Simulation summary

Mg₄Te₃Se (P-4m2) / r2SCAN+rVV10 / shear modulus μ 14 GPa / Young's modulus E 37 GPa
LiScGe₂O₆ (P2₁/c) / Meep, on r2SCAN with the gap of HSE06 / ER of the wire-grid polarizer (WGP) at 193 nm 4.2 dB / wire-grid polarizer transmittance at 193 nm 75 %